MoF6(ads) → MoF5(ads) + F(ads) on tetragonal MoSi2(112) (Si termination, F precoverage 14.5 nm⁻²) (1.24 nm² surface supercell) was studied in rev-vdW-DF2 (remark: this method missed its lab check on clean surfaces' barriers; the surface itself rearranges; the layer rearranges into a lower form than its reference; an adsorbed state may be short-lived; it may split as it lands; the layer has a lower arrangement that the search missed; counts from the reactant's rearranged layer; the top may be too high, as its layer is in a higher form than the reactant's; may include a further rebuilding of the surface; no saddle was found on the path), where its peak energy of the proposed pathway relative to the adsorbed products at infinite separation equals 0.62 eV.
The band of the O-H stretch of OH bonded to La (2 modes per cell) at the reacting site before the step La-O-H* + Hf(NMe2)4 → La-O-Hf(NMe2)3* + HNMe2 (earlier: LaCp3 binds at O-H and loses Cp as CpH, then H2O replaces the grafted group's Cp with OH, releasing CpH (twice)) on SiO2(101) (α-cristobalite, 4.9 single silanols/nm²) (1.6 nm² supercell) was studied in r²SCAN+rVV10 (remark: such values missed their lab check in r2SCAN+rVV10; other bonds also changed, which the equation doesn't show), where its intensity-weighted ⟨ν̃_harm⟩ equals 3864 cm^-1, its anharmonic frequency (Morse estimate) equals 3677 cm^-1 and its harmonic freq. (deuterated, H → D) equals 2814 cm^-1.
N bound to the Ti vacancy in RuTi [Pm-3m] (N with 1 Ru and 4 Ti neighbors, one Ru having left its site to become an antisite on the Ti sublattice) was studied in PBEsol on rescaled r²SCAN geometries (remark: not checked against measurements), where its E_b of interstitial N to the vacancy (no ZPE, E_b > 0 for attraction) equals 0.42 eV and its zero-point-corrected vacancy binding energy E_bind of interstitial N (ZPE from r2SCAN, positive when binding is favorable) equals 0.41 eV.
Within DFT-r2SCAN, copper substituting for aluminum at the coincidence interface of NiAl(110) with body-centered cubic tantalum (110) (areal solute density 1/0.70 nm⁻², commensurate 2:3 surface cells, θ = 0°, ε(Ta) = 0.1%, 0.1%) (remark: not checked against measurements; an idealized interface, with no sites tried inside the Ta) is found to have a min E_seg vs. substitutional solute in bulk NiAl (E_seg < 0: segregation favored) of -0.10 eV.
Within rev-vdW-DF2, the reaction CoO(iPr-amd)* → Co(iPr-amd)* + O* on Co(0001) (iPr-amd: N,N'-diisopropylacetamidinate) (remark: this method missed its lab check; the barrier may be far too high, as the path may not begin at the reactant's lowest pose) is found to have an activation energy from the adsorbed reactant of 0.71 eV.
Ca on Y's site next to a vacancy of Y in cubic Y2O3 [Ia-3] (in the lowest form on its migration path) was studied in DFT-PBEsol (remark: the pair may not be bound; a rival form or path lies close; not checked against measurements), where its Ω_rel for q = -4 with E_F at the valence-band maximum equals 18.4 Å3 and its relaxation volume (charge state -4, electron reservoir at the CBM) equals 2.0 Å3.
The reaction Ga-O + H2O → Ga-OH + H-O of one molecule with one Ga-O bond in non-crystalline InGaZnO4 (at one 1.91 Å bond picked for a low transition state, with the attacked Ga bonded to 5 O, and the leaving O to 2 Ga and 1 In at angles of 104° and 105° to the bond, at the transition state) was studied in r²SCAN+rVV10 (remark: a learned potential made the glass; other bonds change too; a higher saddle may lie on the way), where its attacked-Ga Bader charge equals 1.97 e, its Bader charge on the leaving O atom equals -1.29 e, its Bader charge of the oxygen from the molecule equals -1.28 e and its net atomic charge of the transferred H from Bader analysis equals 0.62 e.
Within r²SCAN+rVV10, a free-standing (100) film of 6 cation layers cut from rutile (P42/mnm) SnO2 (2×1 cell, with 1 × (O added as a peroxide) on each face per 30 Å² cell) (remark: the same calculation in HSE06 missed its lab check; the k-mesh can miss a band edge) is found to have an average bulk-referenced IP of the two surfaces of 9.14 eV.
the gas-phase protolysis Sc(Me-amd)Cp2 + N2H4 → Sc(Me-amd)(NH2NH)Cp + CpH (Me-amd: N,N'-dimethylacetamidinate) was studied in ωB97X-D3(BJ), where its Δ_rS(298 K, 1 bar) equals 12.0 J/(mol K) and its zero-point energy correction to the reaction enthalpy equals -6.0 kJ mol⁻¹.
The reaction Zr-O + NH3 → Zr-NH2 + H-O of one molecule with one Zr-O bond in non-crystalline ZrSiO4 (single site chosen for a low-energy TS and product: bond length 1.93 Å, Zr under attack bound to 7 O, departing O bound to 2 Zr with a bond angle of 116°) was studied in rev-vdW-DF2 on r²SCAN+rVV10 geometries (remark: barely checked against measurements; a learned potential made the glass; other bonds change too; probably about 0.2 eV too low, to judge by coupled cluster on molecules; the search is unsure in glasses with a metal; the attacked bond doesn't fully break), where its saddle-point energy (isolated molecule + pristine glass taken as zero) equals 0.24 eV and its barrier to reaction from the molecule's energetically most favourable state beside the bond equals 0.82 eV.
O on As's site next to Sn on Ga's site in zinc-blende GaAs [F-43m] (charge 0) was studied in DFT-r2SCAN, where its Ga Bader charge averaged over 3 atoms located 2.5 Å from the center of the defect equals 0.90 e, its As Bader charge averaged over 3 atoms located 3.6 Å from the center of the defect equals -0.70 e, its As Bader charge averaged over 5 atoms located 3.9 Å from the center of the defect equals -0.67 e, its As Bader charge averaged over 3 atoms located 4.6 Å from the center of the defect equals -0.66 e and its Ga Bader charge averaged over 3 atoms located 5.7 Å from the center of the defect equals 0.67 e.
Within harmonic transition-state theory on r²SCAN+rVV10//rev-vdW-DF2, the reaction cyclo[C(CO)CHCHCHCH]* → cyclo[CCHCHCHCH]* + CO* on Rh(100) (remark: the same calculation in rev-vdW-DF2 missed its lab check on barriers) is found to have a lg(k_fwd/s⁻¹) at 200 °C of 5.5, a lg(k_fwd/s⁻¹) at 300 °C of 7.0, a lg(k_fwd/s⁻¹) at 400 °C of 8.0, a log10 of the reverse rate constant in s⁻¹ at 300 °C, per site at unit coverages of 4.0 and a log10 of the reactive sticking coefficient at 300 °C of 0.0.
the aqueous-phase reaction of OH⁻ and N(CH3)4⁺ with the silicon cluster model SiHF2-SiH3 that breaks the Si–Si bond (reactants plus 3 explicit H2O, preformed etchant complex conc. 1 M, associative mechanism) was studied in ωB97M-V/C-PCM//B3LYP-D4 (remark: this method missed its lab check), where its Gibbs free energy of the intermediate (adduct) relative to the separated reactants at 25 °C equals -72.3 kJ mol⁻¹, its free energy of the second transition state (Si–Si bond breaking with hydrogen transfer) with respect to the isolated reactants at 25 °C equals -24.4 kJ mol⁻¹ and its free energy of the product complex with respect to the isolated reactants at 25 °C equals -186.1 kJ mol⁻¹.
the protonolysis reaction GaF3 + HN(CH3)2 → Ga(N(CH3)2)F2 + HF in the gas phase was studied in collision-limit rate theory on CCSD(T)//ωB97X-D3(BJ) (remark: the same calculation in ωB97M-V missed its lab check on rates; no saddle was found, and the real rate may be far lower; the pair may be trapped as a complex), where its log10 of an upper limit on the rate constant (cm³ molecule⁻¹ s⁻¹) at 100 °C in the high-pressure limit equals -12.0, its log10 of an upper limit on the rate constant (cm³ molecule⁻¹ s⁻¹) at 200 °C in the high-pressure limit equals -11.6, its log10 of an upper limit on the rate constant (cm³ molecule⁻¹ s⁻¹) at 300 °C in the high-pressure limit equals -11.3 and its log10 of an upper limit on the rate constant (cm³ molecule⁻¹ s⁻¹) at 400 °C in the high-pressure limit equals -11.1.
Within rev-vdW-DF2, a bilayer of α-In2Se3-type Ga2Te3 (fourfold side down) midway between AbBcA BcCaB and AbBcA CaAbC stacking (sites lettered from the bottom, anions in capitals) (remark: not checked against measurements; rough, as the gap is nearly or fully closed; a layer's own planes slip at some shifts, so it may keep its form only by symmetry; sensitive to the choice of valence shells) is found to have a relative stacking energy, referenced to AbBcA BcCaB of 18.62 meV per unit cell and a perpendicular distance between facing atomic planes of neighbouring layers of 3.295 Å.
Within rev-vdW-DF2, the band of the rock of CH3 bonded to Al and Mo (the lower in wavenumber of 2 such; one mode per cell) at the reacting site after the step AlHMe2 → AlMe2* + H* on clean Mo(110) surface (1.1 nm² supercell) (remark: such values missed their lab check in r2SCAN+rVV10; the product may have lower forms) is found to have a ν̃_harm of 531 cm^-1.
The ligand transfer F* + HCOOH → HCOO* + HF, which hands HCOO to a top Al atom (originally bonded to 2 O and 2 F) on amorphous Al2O3 with 7.2 F per nm² (1.11 nm² cell) was studied in RPBE//r²SCAN+rVV10 (remark: not checked against measurements; one patch of a glass that a learned potential made; the ligand ends on another atom; the surface is metastable, as it has a lower form), where its reaction energy from the separated reactants to the separated products equals 0.38 eV.
Within ωB97X-D3(BJ), gaseous AsMe2(NEtMe)⁺ (doublet, cation of: (ethylmethylamino)dimethylarsine) is found to have a ZPVE of 5.074 eV.
Within DFT-r2SCAN, an O atom (of a hydroxyl; neighbours Zn at 1.98 Å (which has 4 O), Ga at 2.03 Å (5 O); H at 0.968 Å; 0.97 Å from the defect) at interstitial H (charge +1; as a hydroxyl; nearest metals Zn at 2.3 Å, Ga at 2.4 Å, Zn at 2.8 Å, Ga at 3.0 Å and Ga at 3.1 Å) in Ga-Zn-O in the amorphous phase (Ga:Zn at. ratio 2:1) (remark: not checked against measurements; a learned potential made the glass; without the cell's charged background, about 0.2 eV higher per unit of positive charge; with the core hole its sign may differ) is found to have an O 1s XPS binding energy shift (initial-state approximation) referenced to the mean of all O sites in the defect-free film of 0.11 eV and an O 1s binding energy shift without final-state effects, relative to the same atom in the absence of the defect of 0.63 eV.
Within r²SCAN+rVV10, a bilayer of BiTeCl (Te-Bi-Cl from the bottom) on BiTeCl (Cl-Bi-Te from the bottom) with its upper layer shifted 5/6 of the cell's long diagonal from AcB BaC stacking (sites lettered from the bottom, anions in capitals, AcB CbA is at 1/3) (remark: not checked against measurements) is found to have an E_rel (reference: AcB CbA stacking) of 55.48 meV per unit cell and a perpendicular distance between facing atomic planes of neighbouring layers of 3.806 Å.
Within DFT-HSE06, a nearest-neighbor Sr_Zr–Cl_O pair in baddeleyite (ZrO2) (charge -2, spin 1/2, on the O site with 3 Zr at a mean 2.09 Å, about C1 symmetry, nucleus: O with 4 Zr at 2.13 to 2.23 Å, 2.15 Å from the atom with the most spin) is found to have a principal component of A(¹⁷O) with the smallest absolute value of 2.45 MHz, a ¹⁷O principal hyperfine coupling constant (middle by magnitude) of 3.65 MHz, a ¹⁷O principal hyperfine coupling constant (largest in magnitude) of -5.85 MHz and a core correction A_1c to the ¹⁷O Fermi-contact hyperfine coupling of 0.75 MHz.
Within DFT-r2SCAN, Au on N's site in V2N [P-31m] (the lowest of the inequivalent sites, rich limits set by the pure elements or spontaneous vacancies, ignoring other compounds) (remark: not checked against measurements) is found to have an Au impurity formation energy in the V-rich limit, referenced to bulk Au of 4.80 eV and an Au impurity formation energy in the N-rich limit, referenced to bulk Au of 8.08 eV.
NiCl2 adsorbed on Si-terminated NiSi2(111) precovered with 6.1 I per nm² (1.15 nm² surface supercell) was studied in RPBE//rev-vdW-DF2 (remark: the same calculation in rev-vdW-DF2 missed its lab check on clean surfaces; a bond is so stretched that an adsorbate may be little more than its pieces), where its adsorption energy (negative values indicate binding) equals -1.42 eV.
the aqueous conversion of [Sc(C6H5O2)(H2O)6]²⁺ (pentagonal bipyramidal, singlet, ligand bound by 1 phenolic O, protonated at phenolic O) to [Sc(C6H5O2)(H2O)7]²⁺ (dodecahedral, singlet, ligand bound by 1 phenolic O, protonated at phenolic O) (balanced by liquid water; ligand, in any protonation state: catecholate) was studied in LC-ωPBE-D3(BJ)/SMD//B3LYP-D4 with no outer waters (remark: not checked against measurements), where its standard Gibbs energy change (ΔG°, 25 °C) equals 16.0 kJ mol⁻¹.
the gas-phase dissociation Mg(SiMe3)2 → Mg(SiMe3) + SiMe3 was studied in PBE0-D3(BJ)//ωB97X-D3(BJ) (remark: not checked against measurements), where its bond dissociation energy (BDE) at 0 K equals 2.16 eV.
Within PBEsol ΔSCF on r²SCAN geometries, Na on Zn's site next to a vacancy of Zn in zinc-blende ZnS [F-43m] (charge -1, atom: S with 1 S at 2.11 Å, 2 Zn at 2.40 Å and 1 Na at 2.61 Å, 2.0 Å from the defect) (remark: such values missed their lab check, which had only other elements) is found to have a S 2p core-level binding energy shift from the defect-free crystal of 0.36 eV.
The reaction Fe(CH3)2* + F* + Al(CH3)3(g) → Fe(CH3)3* + AlF(CH3)2(g) at a top Fe atom (originally bonded to 5 F) on five-coordinate site of FeF3(01-12) (surface unit cell of 1.33 nm²) was studied in RPBE//r²SCAN+rVV10 (remark: not checked against measurements; a state may be metastable; its electronic state is in doubt), where its reaction energy for uptake of the ligand equals -1.63 eV.
A nearest-neighbor H_i–O_P pair in 3C-GaP (charge +1, spin 1/2, about Cs symmetry, nucleus: P with 4 Ga at 2.34 to 2.36 Å, 2.34 Å from the atom with the most spin) was studied in PBEsol on HSE06 geometries (remark: this charge is never the stable one; the isotropic part lacks core polarization; in a test radical the isotropic part was over 25% off the all-electron value), where its isotropic component of the phosphorus-31 hyperfine tensor equals 30.5 MHz and its ³¹P anisotropic hyperfine coupling constant b (A∥ = a + 2b) equals 12.1 MHz.
Within harmonic transition-state theory on optB88-vdW//rev-vdW-DF2, SiH2Cl2* dissociation to SiHCl2* + H* on the (110) face of Si-terminated Mo3Si carrying 3.7 N(CH3)2 per nm² (1.35 nm² surface supercell) (remark: the same calculation in rev-vdW-DF2 missed its lab check on clean surfaces' barriers; the layer rearranges into a higher form than its reference, and a lower one may exist; the search may have missed a lower arrangement of the layer) is found to have a lg(k_fwd/s⁻¹) at 200 °C of 10.3, a lg(k_fwd/s⁻¹) at 300 °C of 10.8, a lg(k_fwd/s⁻¹) at 400 °C of 11.2, a log10 of the reverse rate constant in s⁻¹ at 300 °C, per site at unit coverages of 12.8 and a log10 γ (reaction probability per gas-phase collision with the surface, no blocking by the layer, 300 °C) of 0.0.
He bound to the Al vacancy in IrAl [Pm-3m] (helium with 8 Ir and 6 Al in its coordination shell) was studied in DFT-r2SCAN (remark: not checked against measurements; the real crystal is probably full of vacancies, unlike this ideal one), where its E_b of interstitial He to the vacancy (no ZPE, E_b > 0 for attraction) equals 4.27 eV and its interstitial He–vacancy binding energy including zero-point energy (positive = attractive) equals 4.31 eV.
Within DFT-r2SCAN, S on O's site next to Zn on Ga's site in beta-Ga2O3 [C2/m] (charge +1, on the O site with 3 Ga at 1.84 to 1.94 Å and the Ga site with 6 O at 1.94 to 2.07 Å) (remark: such values missed their lab check, which had only other elements) is found to have a Ga 2p XPS binding energy shift from the pristine host (initial-state approximation, one atom 2.6 Å away from the defect center) of 0.52 eV, a Ga 2p XPS binding energy shift from the pristine host (initial-state approximation, one atom 2.8 Å away from the defect center) of 0.28 eV, a Ga 2p XPS binding energy shift from the pristine host (initial-state approximation, one atom 2.9 Å away from the defect center) of 0.86 eV, a Ga 2p XPS binding energy shift from the pristine host (initial-state approximation, one atom 3.6 Å away from the defect center) of 0.76 eV, a Ga 2p XPS binding energy shift from the pristine host (initial-state approximation, one atom 3.9 Å away from the defect center) of 0.02 eV and a Ga 2p XPS binding energy shift from the pristine host (initial-state approximation, one atom 4.0 Å away from the defect center) of 0.76 eV.
A Ga atom (bonded to 5 O; 3.75 Å from the defect) at an O vacancy with one H 4.3 Å away (charge -1; as H on metal; the missing O was bonded to 1 In and 2 Ga; the metals nearest to the vacant site are Ga at 1.6 Å, Ga at 1.7 Å, In at 1.8 Å, Ga at 2.7 Å and Ga at 4.2 Å) in In-Ga-O in the amorphous phase (In:Ga at. ratio 1:1) was studied in HSE06 on r²SCAN geometries (remark: such values missed their lab check; a learned potential made the glass; metals trap two of the electrons, and in HSE06 such forms are almost never as stable as charge +1), where its gallium-71 quadrupolar coupling C_Q equals 13.5 MHz.